DFT results

crystal; symmetry; method; theoretical band gap [eV]
Pd4CuSb; Cmmm; r²SCAN; 0.0
Cs₂Ge₃Cl₈; C2/m, no. 12; HSE; 3.7